First-principles data

HgUF6 (P4_2/m) was studied in r2SCAN+U (remark: the magnetic order is undecided), where its largest site-resolved magnetic moment equals 1.67 Bohr magnetons, its spontaneous magnetization equals 0.20 T and its min(E_non-FM) − EFM equals -0.1 meV per magnetic atom. Within r2SCAN, MnGaSi (P4/nmm) is found to have a largest site-resolved magnetic moment of 2.39 Bohr magnetons, a spontaneous magnetization of 0.62 T, an absolute spin polarisation at the Fermi level of 35 % and a min(E_non-FM) − EFM of 34 meV per magnetic atom.